formula & symmetry & system & method & energy of formation [eV per atom] \\
\hline
Na3MnCr3S8 & R-3m & - & r2SCAN meta-GGA & -1.19 \\
InScBi$_2$Y$_4$S$_{12}$ & C2/c & - & HSE06 hybrid DFT & -1.58 \\
CuFeVB$_6$ & P6$_3$/mmc & - & r2SCAN meta-GGA & -0.10 \\
CuPd$_2$ & Immm & - & r2SCAN meta-GGA & -0.06 \\
Sc$_2$CoSbI$_2$ & P3m1 & - & r2SCAN+rVV10 & -1.04 \\
Cs$_2$K$_2$Ge$_2$Ta$_2$Si$_2$O$_{15}$ & C2 & - & r2SCAN meta-GGA & -2.57 \\
Sn$_4$In$_4$Ba$_5$Br$_2$ & R$\bar{3}$m & - & r2SCAN+rVV10 & -1.06 \\
Bi$_2$Ge$_3$O$_9$ & P6$_3$/m & - & r2SCAN meta-GGA & -1.65 \\
Mg$_4$As$_2$Te & I$\bar{4}$m2 & - & r2SCAN meta-GGA & -0.81 \\
AuCu$_4$Ca$_5$N$_5$ & P4$_2$/m & - & r2SCAN meta-GGA & -0.64 \\
ScBaS$_2$ & R$\bar{3}$m & - & r2SCAN meta-GGA & -2.17 \\
AlFe$_2$ & P$\bar{3}$m1 & - & r2SCAN meta-GGA & -0.23 \\
Ni20Sn3B6 & Fm-3m & - & r2SCAN meta-GGA & -0.25 \\
Sc$_3$Lu$_3$Gd$_{10}$O$_{24}$ & R$\bar{3}$ & - & r2SCAN meta-GGA & -3.74 \\
ScGa3O6 & P21/m & - & HSE06 hybrid DFT & -2.40 \\
P$_{15}$S$_2$ & P$\bar{1}$ & - & r2SCAN+rVV10 & -0.03 \\
full-Heusler SnHfNi$_2$ & Fm$\bar{3}$m & - & r2SCAN meta-GGA & -0.47 \\
AlGa$_8$Ag$_{16}$B$_7$O$_{32}$ & I$\bar{4}$ & - & r2SCANh & -1.53 \\
GaYN$_2$ & Pna2$_1$ & - & HSEsol & -1.11 \\
TiHf$_2$MgN$_4$ & P$\bar{3}$m1 & - & r2SCAN meta-GGA & -1.79 \\
Ga$_3$BN$_4$ & Cm & - & HSE06 hybrid DFT & -0.47 \\
ilmenite magnesium metastannate & - & - & r2SCAN meta-GGA & -2.31 \\
Sc16SnSi15O56 & R-3m & - & r2SCAN meta-GGA & -3.32 \\
NiRu2Os7Cu6Zn2H2 & P3m1 & - & r2SCAN meta-GGA & 0.04 \\
Co$_4$Y$_{12}$H & P1 & - & r2SCAN meta-GGA & -0.09 \\
Ti$_3$Zr$_4$Ge$_2$C$_6$ & P6$_3$/mmc & - & DFT (PBEsol) & -0.79 \\
Cu$_4$HfSi$_2$ & P4$_2$/mnm & - & r2SCAN meta-GGA & -0.33 \\
Li5Ni2Co3O10 & P-1 & - & r2SCAN+U & -1.59 \\
V$_2$TeO$_7$ & Pca2$_1$ & - & r2SCAN meta-GGA & -2.03 \\
Bi$_2$Rb & P6$_3$/mmc & - & r2SCAN+rVV10 & -0.35 \\
Mo$_2$AgCaO$_8$ & P1 & nonmagnetic calculation & r2SCAN+U & -1.92 \\
Pt$_7$CoFe & P312 & - & r2SCAN meta-GGA & -0.17 \\